Computed values

A15 AlMo3 (space group Pm-3n, no. 223), 600 K by DFT (r2SCAN) → 3rd-order/2nd-order force ratio in percent for thermal displacements with classical statistics 13, 4ph percentage of the scattering rate of heat-carrying modes 4, off-diagonal contribution to lattice thermal conductivity in percent 1
BiBO3 (space group P21/c), at 300 K by DFT (r2SCAN) → 3rd-order/2nd-order force ratio in percent for thermal displacements with classical statistics 14, 4ph percentage of the scattering rate of heat-carrying modes 15, off-diagonal contribution to lattice thermal conductivity in percent 18
HfLa2O5 (space group Pnma, no. 62), 300 K by DFT (r2SCAN) → 3rd-order/2nd-order force ratio in percent for thermal displacements with classical statistics 15, 4ph percentage of the scattering rate of heat-carrying modes 18, off-diagonal contribution to lattice thermal conductivity in percent 29
Li2Cu3Se4O14 (space group C2/c, no. 15), 600 K by DFT (r2SCAN) → 3rd-order/2nd-order force ratio in percent for thermal displacements with classical statistics 24, 4ph percentage of the scattering rate of heat-carrying modes 19, off-diagonal contribution to lattice thermal conductivity in percent 41
HP3-silicon disulfide, 300 K by DFT (r2SCAN) → 3rd-order/2nd-order force ratio in percent for thermal displacements with classical statistics 15, 4ph percentage of the scattering rate of heat-carrying modes 10, off-diagonal contribution to lattice thermal conductivity in percent 1
TaGaPtO6 (space group P4_2nm, no. 102), 300 K by DFT (r2SCAN) → 3rd-order/2nd-order force ratio in percent for thermal displacements with classical statistics 14, 4ph percentage of the scattering rate of heat-carrying modes 4, off-diagonal contribution to lattice thermal conductivity in percent 3
gallium(III) telluride (Ga2Te3) (space group Cc, no. 9), 600 K by r2SCAN+rVV10 → 3rd-order/2nd-order force ratio in percent for thermal displacements with classical statistics 26, 4ph percentage of the scattering rate of heat-carrying modes 19, off-diagonal contribution to lattice thermal conductivity in percent 7
NbRhSn (space group F-43m), at 600 K by DFT (r2SCAN) → 3rd-order/2nd-order force ratio in percent for thermal displacements with classical statistics 18, 4ph percentage of the scattering rate of heat-carrying modes 7, off-diagonal contribution to lattice thermal conductivity in percent 1
cubic Sn2K2O3, 300 K by DFT (r2SCAN) → 3rd-order/2nd-order force ratio in percent for thermal displacements with classical statistics 23, 4ph percentage of the scattering rate of heat-carrying modes 15, off-diagonal contribution to lattice thermal conductivity in percent 20
HfRuTe (space group F-43m), at 600 K by DFT (r2SCAN) → 3rd-order/2nd-order force ratio in percent for thermal displacements with classical statistics 18, 4ph percentage of the scattering rate of heat-carrying modes 6, off-diagonal contribution to lattice thermal conductivity in percent 1
Al4VO7 (space group Cmcm), at 300 K by r2SCAN+U → 3rd-order/2nd-order force ratio in percent for thermal displacements with classical statistics 14, 4ph percentage of the scattering rate of heat-carrying modes 6, off-diagonal contribution to lattice thermal conductivity in percent 3
Ac2O2Se (space group P-3m1), at 300 K by DFT (r2SCAN) → 3rd-order/2nd-order force ratio in percent for thermal displacements with classical statistics 14, 4ph percentage of the scattering rate of heat-carrying modes 6, off-diagonal contribution to lattice thermal conductivity in percent 1
Sn2Bi2Te5 (space group P-3m1, no. 164), 300 K by r2SCAN+rVV10 → 3rd-order/2nd-order force ratio in percent for thermal displacements with classical statistics 23, 4ph percentage of the scattering rate of heat-carrying modes 12, off-diagonal contribution to lattice thermal conductivity in percent 20
TiSc2O5 (space group Cmc2_1, no. 36), 600 K by DFT (r2SCAN) → 3rd-order/2nd-order force ratio in percent for thermal displacements with classical statistics 19, 4ph percentage of the scattering rate of heat-carrying modes 15, off-diagonal contribution to lattice thermal conductivity in percent 22
PdLaSbO6 (space group P312, no. 149), 600 K by DFT (r2SCAN) → 3rd-order/2nd-order force ratio in percent for thermal displacements with classical statistics 20, 4ph percentage of the scattering rate of heat-carrying modes 8, off-diagonal contribution to lattice thermal conductivity in percent 7
hexagonal magnesium diboride, 600 K by DFT (r2SCAN) → 3rd-order/2nd-order force ratio in percent for thermal displacements with classical statistics 20, 4ph percentage of the scattering rate of heat-carrying modes 10, off-diagonal contribution to lattice thermal conductivity in percent 1
ZrY2S5 (space group Pnma, no. 62), 300 K by DFT (r2SCAN) → 3rd-order/2nd-order force ratio in percent for thermal displacements with classical statistics 16, 4ph percentage of the scattering rate of heat-carrying modes 3, off-diagonal contribution to lattice thermal conductivity in percent 11
ZrInAgS4 (space group Imma, no. 74), 300 K by DFT (r2SCAN) → 3rd-order/2nd-order force ratio in percent for thermal displacements with classical statistics 22, 4ph percentage of the scattering rate of heat-carrying modes 17, off-diagonal contribution to lattice thermal conductivity in percent 20
Ge2SeS (space group P21/m), at 300 K by r2SCAN+rVV10 → 3rd-order/2nd-order force ratio in percent for thermal displacements with classical statistics 19, 4ph percentage of the scattering rate of heat-carrying modes 10, off-diagonal contribution to lattice thermal conductivity in percent 2
GdLi3Sb2 (space group P-3m1, no. 164), 300 K by DFT (r2SCAN) → 3rd-order/2nd-order force ratio in percent for thermal displacements with classical statistics 20, 4ph percentage of the scattering rate of heat-carrying modes 15, off-diagonal contribution to lattice thermal conductivity in percent 2
MgZnSeS (space group P3m1), at 300 K by DFT (r2SCAN) → 3rd-order/2nd-order force ratio in percent for thermal displacements with classical statistics 22, 4ph percentage of the scattering rate of heat-carrying modes 13, off-diagonal contribution to lattice thermal conductivity in percent 0.00
IrBa2O4 (space group I4_1/acd, no. 142), 300 K by DFT (r2SCAN) → 3rd-order/2nd-order force ratio in percent for thermal displacements with classical statistics 19, 4ph percentage of the scattering rate of heat-carrying modes 21
AlCa2GeP (space group P2_1/m, no. 11), 300 K by DFT (r2SCAN) → 3rd-order/2nd-order force ratio in percent for thermal displacements with classical statistics 19, 4ph percentage of the scattering rate of heat-carrying modes 16, off-diagonal contribution to lattice thermal conductivity in percent 9
FeCd2GeO4 (space group P1, no. 1), 300 K by r2SCAN+U → 3rd-order/2nd-order force ratio in percent for thermal displacements with classical statistics 19, 4ph percentage of the scattering rate of heat-carrying modes 19, off-diagonal contribution to lattice thermal conductivity in percent 30
RbUO3 (space group Pm-3m), at 300 K by r2SCAN+U → 3rd-order/2nd-order force ratio in percent for thermal displacements with classical statistics 15, 4ph percentage of the scattering rate of heat-carrying modes 9, off-diagonal contribution to lattice thermal conductivity in percent 3
AlYBa2O5 (space group P2_1/c, no. 14), 600 K by DFT (r2SCAN) → 3rd-order/2nd-order force ratio in percent for thermal displacements with classical statistics 21, 4ph percentage of the scattering rate of heat-carrying modes 20, off-diagonal contribution to lattice thermal conductivity in percent 46
AlPtCa2O6 (space group P2_1/c, no. 14), 600 K by DFT (r2SCAN) → 3rd-order/2nd-order force ratio in percent for thermal displacements with classical statistics 22, 4ph percentage of the scattering rate of heat-carrying modes 10, off-diagonal contribution to lattice thermal conductivity in percent 15
Mn3Sr4O8Cl2 (space group I4/mmm, no. 139), 600 K by r2SCAN+U+rVV10 → 3rd-order/2nd-order force ratio in percent for thermal displacements with classical statistics 22, 4ph percentage of the scattering rate of heat-carrying modes 15, off-diagonal contribution to lattice thermal conductivity in percent 23
AgGdBaS3 (space group Cmcm, no. 63), 600 K by r2SCAN+rVV10 → 3rd-order/2nd-order force ratio in percent for thermal displacements with classical statistics 28, 4ph percentage of the scattering rate of heat-carrying modes 20, off-diagonal contribution to lattice thermal conductivity in percent 15
Hg2CdS3 (space group Cmc21), at 300 K by r2SCAN+rVV10 → 3rd-order/2nd-order force ratio in percent for thermal displacements with classical statistics 26, 4ph percentage of the scattering rate of heat-carrying modes 40, off-diagonal contribution to lattice thermal conductivity in percent 27
WCrO4 (space group Cmmm, no. 65), 600 K by r2SCAN+U → 3rd-order/2nd-order force ratio in percent for thermal displacements with classical statistics 18, 4ph percentage of the scattering rate of heat-carrying modes 7, off-diagonal contribution to lattice thermal conductivity in percent 2
La13Gd3O24 (space group C2), at 600 K by DFT (r2SCAN) → 3rd-order/2nd-order force ratio in percent for thermal displacements with classical statistics 22, 4ph percentage of the scattering rate of heat-carrying modes 5, off-diagonal contribution to lattice thermal conductivity in percent 22